First-principles data

With r2SCAN+rVV10, we obtain for an unsupported 6-cation-layer Hf0.5Zr0.5O2 (100) slab cleaved from the centrosymmetric orthorhombic Pbcn phase (indexed on a 4.9 × 5.7 × 5.2 Å cell, Hf and Zr in alternate planes, with 2 H2O taken up on each face per 30 Å² cell) (remark: not checked against measurements) a mean QTAIM charge of the cations in cation plane 1 from the surface (top and bottom averaged) of 2.69 e, a mean QTAIM charge of the cations in cation plane 2 from the surface (top and bottom averaged) of 2.68 e and a mean QTAIM charge of the cations in cation plane 3 from the surface (top and bottom averaged) of 2.68 e.
With r2SCAN+rVV10, we obtain for a free-standing (010) slab of monoclinic (P21/c) ZrO2 with 6 cation layers (with 2 H2O taken up on each face per 27 Å² cell) (remark: not checked against measurements; sensitive to the arrangement of H) a cation Bader charge averaged over cation layer 1 (layer 1 at the face with the higher vacuum level) of 2.70 e, a cation Bader charge averaged over cation layer 2 (layer 1 at the face with the higher vacuum level) of 2.67 e, a cation Bader charge averaged over cation layer 3 (layer 1 at the face with the higher vacuum level) of 2.67 e, a cation Bader charge averaged over cation layer 4 (layer 1 at the face with the higher vacuum level) of 2.67 e, a cation Bader charge averaged over cation layer 5 (layer 1 at the face with the higher vacuum level) of 2.67 e and a cation Bader charge averaged over cation layer 6 (layer 1 at the face with the higher vacuum level) of 2.70 e.
Calculations on a freestanding polar orthorhombic (Pmn2_1) HfO2 (110) slab with 5 cation layers (indexed on a 3.4 × 5.1 × 3.8 Å cell, bare) with r2SCAN+rVV10 (remark: not checked against measurements) yield a mean QTAIM charge of the cations in cation plane 1 from the surface (top and bottom averaged) of 2.64 e, a mean QTAIM charge of the cations in cation plane 2 from the surface (top and bottom averaged) of 2.66 e and a mean QTAIM charge of the cations in cation plane 3 from the surface (top and bottom averaged) of 2.66 e.